We ran optB88-vdW//r2SCAN+rVV10 on the reaction [C6H6N]* + InCp → C5H5* + [C6H6N]In (InCp = (cyclopentadienyl)indium) at a full inhibitor layer of aniline (bound by aniline → C6H6N* + ½ H2; 4.5 per nm²) on clean TiN(100) (supercell area of 1.78 nm²) (remark: not checked against measurements; from a constrained structure, not a true saddle) and found that its transition-state energy (relative to the separated reactants) is 3.81 eV.

When the reaction O-H* + ZnEt2 → O-ZnEt* + C2H6 (ZnEt2 = diethylzinc) at a full inhibitor layer of (dimethylamino)trimethylsilane (bound by SiMe3(NMe2) + H* → SiC3H9* + C2H7N; 2.7 per nm²) on amorphous Al2O3 with 7.2 OH/nm² (supercell area of 1.11 nm²) is calculated with r2SCAN+rVV10 (remark: one patch of a glass that a learned potential made; the slab has a lower form), the Bader charge of the reacting O atom at the transition state is -1.58 e, the Bader charge of the reacting H atom at the transition state is 0.47 e, the Bader charge of the reacting Zn atom at the transition state is 0.98 e and the Bader charge of the reacting C atom at the transition state is -0.40 e.

When the reaction Ru(C6H6)(chd·H)* + H2 → RuH(C6H6)* + chd·H2 on amorphous WO3 with 4.1 OH per nm² (a model of tungsten's native oxide), carrying the product of O-H* + Ru(C6H6)(chd) → O-Ru(C6H6)(chd·H)* (10 Pa gas pressure, 1.46 nm² cell) is calculated with transition-state theory on r2SCAN+rVV10 (remark: not checked against measurements; a lower path may exist; one patch of a glass that a learned potential made; with estimated vibrations), the log10 of the prefactor of the reaction from the adsorbed state in s⁻¹ (250 °C) is 11.6 and the log10 of the rate constant of the reaction from the adsorbed state in s⁻¹ (250 °C) is 5.7.

When H2 adsorbed on hydroxylated monoclinic ZrO2(-111), with 4.5 bridging OH per nm², carrying the product of O-H* + RuCpEt(CO)2 → O-RuEt(CO)2* + CpH (supercell area of 1.33 nm²) is calculated with transition-state theory on rev-vdW-DF2//r2SCAN+rVV10 (remark: not checked against measurements; the reference surface relaxed to a lower form), the log10 of the rate constant of molecular desorption in s⁻¹ (150 °C) is 12.7, the log10 of the rate constant of molecular desorption in s⁻¹ (250 °C) is 12.7, the log10 of the rate constant of molecular desorption in s⁻¹ (350 °C) is 12.7 and the log10 of the rate constant of molecular desorption in s⁻¹ (450 °C) is 12.6.

We ran transition-state theory on rev-vdW-DF2//r2SCAN+rVV10 on the reaction SiCl4 → SiCl3* + Cl* on Si(100)-p(2×2) (bare surface, buckled dimers) (10 Pa gas pressure, 1.18 nm² cell) (remark: this method missed its lab check on sticking probabilities; a lower path may exist; the path was followed in a higher electronic state) and found that its Arrhenius activation energy of the reaction from the adsorbed state (250 °C) is 0.29 eV.

We ran transition-state theory on r2SCAN+rVV10 on the reaction [C4H9S]* + Ru(EtCp)(NC4H4) → EtCp* + [C4H9S]Ru(NC4H4) (Ru(EtCp)(NC4H4) = (ethylcyclopentadienyl)(pyrrolyl)ruthenium) at a full inhibitor layer of butanethiol (bound by BuSH → C4H9S* + ½ H2; 6.1 per nm²), less one molecule per cell, on bare Cu(111) (1.48 nm² cell, gas at 10 Pa) (remark: not checked against measurements; an inhibitor lifts off the surface, over an unknown barrier; an unconfirmed saddle; includes a rearrangement of the surface; the top may be a constrained point on the way into the layer; with estimated vibrations) and found that its log10 of the net rate per site in s⁻¹, ignoring competing reactions (150 °C) is -27.2, its log10 of the net rate per site in s⁻¹, ignoring competing reactions (250 °C) is -21.2 and its log10 of the net rate per site in s⁻¹, ignoring competing reactions (350 °C) is -17.1.

We ran transition-state theory on optB88-vdW//r2SCAN+rVV10 on the reaction [C4H9S]* + Ru(EtCp)2 → EtCp* + [C4H9S]Ru(EtCp) (Ru(EtCp)2 = bis(ethylcyclopentadienyl)ruthenium) at a full inhibitor layer of butanethiol (bound by BuSH → C4H9S* + H*; 4.4 per nm²), less one molecule per cell, on NiSi(010) (bare, space group Pnma, shortest axis b) (10 Pa gas pressure, 1.13 nm² cell) (remark: not checked against measurements; from a constrained structure, not a true saddle; the reference layer relaxed to a lower form; the slab has a lower form; with estimated vibrations) and found that its Arrhenius activation energy of the reaction from the adsorbed state (250 °C) is 3.44 eV, its log10 of the rate constant of the reaction from the adsorbed state in s⁻¹ (250 °C) is -20.1 and its log10 of the reaction probability per collision (250 °C) is -31.3.

We ran optB88-vdW//r2SCAN+rVV10 on H2 adsorbed on methylated amorphous SiO2 (a model of SiOCH), with 2.8 Si-CH3 and 1.4 OH per nm², carrying the product of O-H* + Mo(PhEt)2 → O-Mo(PhEt)(PhEt·H)* (supercell area of 1.45 nm²) (remark: not checked against measurements; one patch of a glass that a learned potential made; the precursor's own reaction is doubtful; the slab may have a lower form) and found that its molecular adsorption energy (negative if bound) is -0.10 eV.

We ran transition-state theory on optB88-vdW//r2SCAN+rVV10 on the reaction C4H11O3Si* + H2O → Si(nBu)(OH)3 + OH* at a full inhibitor layer of butyltrihydroxysilane (bound by Si(nBu)(OH)3 + OH* → SiC4H11O3* + H2O; 4.2 per nm²) on amorphous HfO2 with 6.7 OH/nm² (10 Pa gas pressure, 1.19 nm² cell) (remark: r2SCAN+rVV10 missed its lab check on layers' densities and losses; one patch of a glass that a learned potential made; the reference surface relaxed to a lower form) and found that its Arrhenius activation energy of desorption of the gaseous product (250 °C) is 1.44 eV and its log10 of the rate constant of desorption of the gaseous product in s⁻¹ (250 °C) is 7.2.

When the reaction [C2H5S]* + Mo(CO)6 → [C2H5S]Mo(CO)5* + CO at a full inhibitor layer of ethanethiol (bound by EtSH → C2H5S* + ½ H2; 5.9 per nm²), less one molecule per cell, on bare Mo(110) (1.54 nm² cell, gas at 10 Pa) is calculated with transition-state theory on rev-vdW-DF2//r2SCAN+rVV10 (remark: not checked against measurements; from a constrained structure, not a true saddle; the separated products may be too high; with estimated vibrations), the log10 of the net rate per site in s⁻¹, ignoring competing reactions (150 °C) is -15.0, the log10 of the net rate per site in s⁻¹, ignoring competing reactions (250 °C) is -12.8 and the log10 of the net rate per site in s⁻¹, ignoring competing reactions (350 °C) is -11.3.

We ran RPBE//r2SCAN+rVV10 on the reaction Hf(NMe2)4 → C8H23HfN4* + H* (by C-H scission; Hf(NMe2)4 = tetrakis(dimethylamido)hafnium) on clean (110) facet of Ta (supercell area of 1.23 nm²) (remark: r2SCAN+rVV10 missed its lab check on barriers) and found that its activation barrier (from the adsorbed state) is 0.50 eV and its transition-state energy (relative to the separated reactants) is 0.39 eV.

When the reaction [C8H17S]* + Ru(EtCp)2 → EtCp* + [C8H17S]Ru(EtCp) (Ru(EtCp)2 = bis(ethylcyclopentadienyl)ruthenium) at a full inhibitor layer of 1-octanethiol (bound by OctSH → C8H17S* + ½ H2; 5.7 per nm²) on clean (0001) facet of Ru (10 Pa gas pressure, 1.57 nm² cell) is calculated with transition-state theory on rev-vdW-DF2//r2SCAN+rVV10 (remark: not checked against measurements; an inhibitor lifts off the surface, over an unknown barrier; from a constrained structure, not a true saddle; the final products' energy is unknown; with estimated vibrations), the log10 of the net rate per site in s⁻¹, ignoring competing reactions (150 °C) is -93.7, the log10 of the net rate per site in s⁻¹, ignoring competing reactions (250 °C) is -76.1 and the log10 of the net rate per site in s⁻¹, ignoring competing reactions (350 °C) is -64.1.